## C10H18Cl3EuN2O5 (P-1)
r²SCAN+rVV10 results
mean Bader basin volume (N): 13.5 Å³
mean Bader basin volume (H): 3.9 Å³
mean Bader basin volume (Eu): 15.3 Å³
mean Bader basin volume (C): 10.4 Å³
mean Bader basin volume (O): 17.4 Å³
mean Bader basin volume (Cl): 33.1 Å³

## KLiMgS2 (C2/m)
DFT-r2SCAN results
mean Bader basin volume (K): 22.9 Å³
mean Bader basin volume (Li): 3.4 Å³
mean Bader basin volume (Mg): 6.3 Å³
mean Bader basin volume (S): 41.2 Å³

## AcMg₂Au (Cmcm, orthorhombic)
DFT-r2SCAN results
mean Bader basin volume (Ac): 31.6 Å³
mean Bader basin volume (Mg): 13.7 Å³
mean Bader basin volume (Au): 46.2 Å³

## CaLaPdGe₂ (C2/m, monoclinic)
DFT-r2SCAN results
mean Bader basin volume (Ca): 14.0 Å³
mean Bader basin volume (La): 24.1 Å³
mean Bader basin volume (Pd): 24.3 Å³
mean Bader basin volume (Ge): 26.4 Å³

## Ag(O₂)F (Cmcm, orthorhombic)
r²SCAN+rVV10 results
mean Bader basin volume (Ag): 17.8 Å³
mean Bader basin volume (O): 11.0 Å³
mean Bader basin volume (F): 12.0 Å³

## MgRh₄Ir (C2/m, monoclinic)
DFT-r2SCAN results
mean Bader basin volume (Mg): 5.1 Å³
mean Bader basin volume (Rh): 16.1 Å³
mean Bader basin volume (Ir): 15.3 Å³

## Li₃AlAs₂ (Ibam, orthorhombic)
DFT-r2SCAN results
mean Bader basin volume (Li): 4.0 Å³
mean Bader basin volume (Al): 7.2 Å³
mean Bader basin volume (As): 44.0 Å³

## La₅Au₂Si₂ (Cmce, orthorhombic)
DFT-r2SCAN results
mean Bader basin volume (La): 24.6 Å³
mean Bader basin volume (Au): 36.2 Å³
mean Bader basin volume (Si): 30.0 Å³

## ScNi₄Bi (F-43m, cubic)
DFT-r2SCAN results
mean Bader basin volume (Sc): 10.4 Å³
mean Bader basin volume (Ni): 13.1 Å³
mean Bader basin volume (Bi): 21.3 Å³

## Ni₅Pt₂Cu (I4/mmm, tetragonal)
DFT-r2SCAN results
mean Bader basin volume (Ni): 10.6 Å³
mean Bader basin volume (Pt): 15.8 Å³
mean Bader basin volume (Cu): 11.0 Å³

## K₂OsO₂Cl₄ (I4/mmm, tetragonal)
DFT-r2SCAN results
mean Bader basin volume (K): 21.3 Å³
mean Bader basin volume (Os): 11.9 Å³
mean Bader basin volume (O): 18.4 Å³
mean Bader basin volume (Cl): 30.2 Å³

## Gd₆Zn₂₃ (Fm-3m, cubic)
DFT-r2SCAN results
mean Bader basin volume (Gd): 20.3 Å³
mean Bader basin volume (Zn): 16.5 Å³

## CoAuTe₂ (R-3m, rhombohedral)
DFT-r2SCAN results
mean Bader basin volume (Co): 12.1 Å³
mean Bader basin volume (Au): 31.6 Å³
mean Bader basin volume (Te): 27.1 Å³

## Y3Mg3IrPd2 (P-62m)
DFT-r2SCAN results
mean Bader basin volume (Y): 17.0 Å³
mean Bader basin volume (Mg): 7.4 Å³
mean Bader basin volume (Ir): 45.0 Å³
mean Bader basin volume (Pd): 37.0 Å³

## Sc4Rh2CuIn (R-3m)
DFT-r2SCAN results
mean Bader basin volume (Sc): 11.1 Å³
mean Bader basin volume (Rh): 27.3 Å³
mean Bader basin volume (Cu): 20.1 Å³
mean Bader basin volume (In): 25.4 Å³

## YVF₇ (P2₁/c, monoclinic)
r²SCAN+U results
mean Bader basin volume (Y): 11.8 Å³
mean Bader basin volume (V): 6.4 Å³
mean Bader basin volume (F): 14.4 Å³